Computed values

At the hybrid DFT (HSE06) level, rhombohedral Ca2Sr6N4Se [R3m, No. 160] shows a volumetric mass density of 3.543 g/cm³, a mean NN distance of 2.567 angstrom, a lattice parameter a of 7.766 angstrom, a c of 19.95 angstrom, a mean nearest-neighbour (NN) distance of calcium for a coordination number of 3 of 2.468 angstrom and a mean nearest-neighbour (NN) distance of strontium for a coordination number of 3 of 2.644 angstrom. According to DFT (r2SCAN), Sr5Al [R32] has a volumetric mass density of 2.820 g/cm³, a mean NN distance of 3.924 angstrom, a lattice parameter a of 6.967 angstrom, a c of 19.55 angstrom and an average distance from the Al site to its 12 nearest neighbors of 3.989 angstrom. At the DFT (r2SCAN) level, tetragonal PdZr2P3 [P-4m2, No. 115] shows a volumetric mass density of 6.097 g/cm³, a mean NN distance of 2.620 angstrom, a lattice parameter a of 3.601 angstrom, a c of 8.020 angstrom and an average P-site bond length (first coordination sphere) of 2.693 angstrom. At the DFT (r2SCAN) level, Mo3Rh2Pt [P3m1] shows a volumetric mass density of 12.75 g/cm³, a mean NN distance of 2.713 angstrom, a lattice parameter a of 2.747 angstrom, a c of 13.73 angstrom and an average distance from the Mo site to its 12 nearest neighbors of 2.772 angstrom. At the DFT (r2SCAN) level, tetragonal AlCa2N4 [I4/mmm, No. 139] shows a volumetric mass density of 3.102 g/cm³, a mean NN distance of 2.053 angstrom, a lattice parameter a of 3.787 angstrom, a c of 12.18 angstrom and an average N-site bond length (first coordination sphere) of 1.911 angstrom. According to DFT (r2SCAN), orthorhombic Ac4N2O2BrCl [C222, No. 21] has a volumetric mass density of 7.273 g/cm³, a mean NN distance of 2.701 angstrom, a lattice parameter a of 6.020 angstrom, a cell parameter along the b axis of 13.65 angstrom, a c of 6.020 angstrom and a mean nearest-neighbour (NN) distance of bromine for a coordination number of 22 of 4.015 angstrom. At the DFT (r2SCAN) level, trigonal Mg6SeO5 [P31m, No. 157] shows a volumetric mass density of 3.127 g/cm³, a mean NN distance of 2.014 angstrom, a lattice parameter a of 5.903 angstrom, a c of 5.362 angstrom, a mean nearest-neighbour (NN) distance of selenium for a coordination number of 4 of 2.525 angstrom and a mean nearest-neighbour (NN) distance of oxygen for a coordination number of 4 of 1.999 angstrom. At the r2SCAN+D3(BJ) level, triclinic PtSnS2SeTe [P1, No. 1] shows a volumetric mass density of 6.767 g/cm³, a mean NN distance of 2.509 angstrom, a lattice parameter a of 6.969 angstrom, a cell parameter along the b axis of 7.014 angstrom, a c of 7.481 angstrom and a mean nearest-neighbour (NN) distance of platinum for a coordination number of 6 of 2.517 angstrom.